First-principles data

Compound; Symmetry; Method; Other spins edge below the valence band top [eV]; Other spins edge above the conduction band bottom [eV]
Cs₂KCmF₆; P1̄; r²SCAN; 2.72; 0.07